Calculated properties

Ba1 Ga2 Mg3 (C2/m, No. 12) was studied in MS1, where its theoretical band gap equals 0.00 eV.
a Be1 Cd3 S4(100) slab (I-42m, No. 121) (slab thickness = 5.6 Å) was studied in HSEsol, where its theoretical band gap equals 1.33 eV.
an Au1 Mo1 Zr2(110) slab (P4/mmm, No. 123) (slab thickness = 7.2 Å) was studied in HSE, where its theoretical band gap equals 0.00 eV.
The (110) surface of Sc3Ir2Sn (P4/mmm) (8.8 Å film) was studied in HISS+SOC, where its theoretical band gap equals 0.00 eV.
The (100) surface of SrAg2Zn2 (P4/nmm) (4.5 Å film) was studied in GGA-PBEsol, where its theoretical band gap equals 0.00 eV.
A (110) slab of Bi1 Ga1 Ge2 (about 8 Å thick, with antimony in place of the outermost bismuth) was studied in GGA-PBEsol, where its theoretical band gap equals 0.00 eV.
Within vdW-DF2, Al3 Ga1 S6 (Cm, No. 8) is found to have a theoretical band gap of 2.34 eV.
Hf3 N4 U1 (Pm-3m, No. 221) was studied in HISS, where its theoretical band gap equals 0.00 eV.